First-principles data

Compound; Symmetry; Method; Remark; Result; lab value
Fe3Pd; #225; GGA-PBE; -; "largest site-resolved magnetic moment 2.92 μ_B; μ_0M 1.96 T; magnitude of the spin polarization at the Fermi level 68 %; energy of the lowest non-ferromagnetic order relative to the ferromagnetic state 130 meV per magnetic atom"; -
CeCoIrSi2; #119; r²SCAN; -; "largest site-resolved magnetic moment 0.96 μ_B; μ_0M 0.01 T; magnitude of the spin polarization at the Fermi level 61 %"; -
LiTi2Al3; #65; r²SCAN; the magnetic order is undecided; "largest site-resolved magnetic moment 0.35 μ_B; μ_0M 0.00 T; magnitude of the spin polarization at the Fermi level 0.0 %; energy of the lowest non-ferromagnetic order relative to the ferromagnetic state -2 meV per magnetic atom"; -
BeCr2O4; Pnma; r2SCAN+U; -; "largest site-resolved magnetic moment 2.46 μ_B; μ_0M 0.00 T; energy of the lowest non-ferromagnetic order relative to the ferromagnetic state -13 meV per magnetic atom"; ordered moment 1.55 μB (for Cr, 4.2 K, Cr I site)